[ωB97M-V//ωB97X-D3(BJ)] gas-phase dissociation HNsBu2⁺ → CH3CH2CH(CH3)NH + CH3CHCH2CH3⁺, parent molecule: di-sec-butylamine (remark: not checked against measurements): 0 K dissociation energy = 2.90 eV
[ωB97M-V//ωB97X-D3(BJ)] gas-phase dissociation Mo(NtBu)2Cl2⁻ → Mo(NtBu)2Cl + Cl⁻ (remark: not checked against measurements): 0 K dissociation energy = 2.33 eV
[ωB97M-V//ωB97X-D3(BJ)] the gas-phase dissociation ZnCl2(CO)⁺ → ZnCl2⁺ + CO (remark: not checked against measurements): 0 K dissociation energy = 1.23 eV
[ωB97M-V//ωB97X-D3(BJ)] the gas-phase dissociation SbH2Cl⁻ → SbHCl + H⁻ (remark: not checked against measurements): 0 K dissociation energy = 2.86 eV
[ωB97M-V//ωB97X-D3(BJ)] the gas-phase dissociation GeHMe2Cl⁻ → GeHMeCl⁻ + CH3 (remark: not checked against measurements; the ion is at best metastable; a dipole-bound anion wouldn't show in this basis): 0 K dissociation energy = 1.08 eV
[ωB97M-V//ωB97X-D3(BJ)] gas-phase elimination of atomic hydrogen from P2H4⁺ yielding PH2PH⁺, parent molecule: diphosphane (remark: not checked against measurements): 0 K dissociation energy = 2.44 eV
[ωB97M-V//ωB97X-D3(BJ)] gas-phase elimination of atomic fluorine from BHF⁺ yielding BH⁺ (remark: not checked against measurements): 0 K dissociation energy = 8.20 eV
[ωB97M-V//ωB97X-D3(BJ)] cleavage of free MoO2F⁺ into MoO2 and F with the charge retained on the F fragment (remark: not checked against measurements): 0 K dissociation energy = 13.65 eV
[ωB97M-V//ωB97X-D3(BJ)] gas-phase fragmentation of the CF3NO⁻ anion to CF2NO⁻ and atomic fluorine, parent molecule: trifluoronitrosomethane (remark: not checked against measurements): 0 K dissociation energy = 4.05 eV
[ωB97M-V//ωB97X-D3(BJ)] gas-phase fragmentation of the Si2HCl5⁻ anion to SiCl3SiHCl⁻ and atomic chlorine, parent molecule: pentachlorodisilane (remark: not checked against measurements): 0 K dissociation energy = 2.72 eV
[ωB97M-V//ωB97X-D3(BJ)] Br⁻ + GeO dissociation channel of isolated GeOBr⁻ (remark: not checked against measurements): 0 K dissociation energy = 1.12 eV
[ωB97M-V//ωB97X-D3(BJ)] gas-phase dissociation Hf(MeCp)Me(OMe)⁺ → HfMe(OMe) + MeCp⁺ (remark: not checked against measurements; a ground state's spin is unsure): 0 K dissociation energy = 6.67 eV